Computed values

Within PBEsol+U, ordered Cd0.8Zn0.2Se0.2Te0.8 (space group No. 119) is found to have an electron band mass of 0.05 mₑ.
Cs1 H4 Pd1 Rb1 (space group No. 118) was studied in r2SCAN meta-GGA, where its electron band mass equals 1.06 mₑ.
Within HSE06 hybrid DFT, Na2 Ra1 Se4 Sn1 (space group No. 121) is found to have an electron band mass of 0.25 mₑ.
A 2D form of Co1 Mo1 O6 Te1 (space group No. 18) (2 monolayers) was studied in HISS (remark: not the ground state), where its electron band mass equals 0.99 mₑ.
ScIn2Ga4AlAs8 (space group Pm) was studied in mTASK, where its electron band mass equals 0.09 mₑ.
Within TASK, Na2 S4 Sn1 Zn1 (space group No. 121) is found to have an electron band mass of 0.45 mₑ.
Within DFT (PBEsol), Ca1 O6 Te1 Zn2 (space group No. 146) is found to have an electron band mass of 0.31 mₑ.
Ta2Pt2AlIn (space group P-4m2) was studied in r2SCAN meta-GGA, where its electron band mass equals 0.23 mₑ.
Within r²SCAN+D3(BJ), ordered Sn0.5Ge0.5S0.5Se1.5 (space group No. 8) is found to have an electron band mass of 0.37 mₑ.
Cs1 H6 K1 Pd1 (space group No. 216) was studied in WC, where its electron band mass equals 0.86 mₑ.
lithiotantite (LiTa3O8) was studied in r²SCAN+rVV10, where its electron band mass equals 1.79 mₑ.
Within DFT (PBEsol), Mg1 P2 Sr2 (space group No. 36) is found to have an electron band mass of 0.36 mₑ.
Within rVV10, Pt1 S3 Se1 Sn1 (space group No. 8) (remark: doubtful) is found to have an electron band mass of 0.36 mₑ.
Within DFT (PBEsol), ordered LaIn0.75Ga0.25O3 (space group No. 2) is found to have an electron band mass of 0.50 mₑ.
Cr1 F8 Sc2 (space group No. 12) was studied in r²SCAN+rVV10, where its electron band mass equals 2.31 mₑ.
Cd1 Mg4 O6 Zn1 (space group No. 8) was studied in DFT (PBEsol), where its electron band mass equals 0.29 mₑ.